Computed values

* C15H17NO2S in P21: r2SCAN+rVV10 volume per atom 9.1 Å^3/atom
* trigonal KCoRhF$_{6}$ (potassium cobalt rhodium fluoride) in P312: r2SCAN+U mean atoms-in-molecules (AIM) charge on K 0.92 e, mean atoms-in-molecules (AIM) charge on Co 1.55 e, mean atoms-in-molecules (AIM) charge on Rh 1.66 e, mean atoms-in-molecules (AIM) charge on F -0.69 e